HSE06 ΔSCF on r2SCAN+rVV10 geometries run on dehydrated a-SiO2 surface carrying free OH groups (1.4 per nm²) alongside strained, exposed Si atoms, Si atom (bonded to 2 N and 2 C) of intact adsorbed SiMe2(NMe2)2, coverage 0.69 per nm² (remark: not checked against measurements; one small patch, and a learned potential made the glass; the surface is metastable, as it has a lower form) finished: Si 2p3/2 core-electron binding energy shift (ΔCEBE) relative to Si attached to 2 N and 2 C in gaseous (Me2N)2SiMe2 = 1.52 eV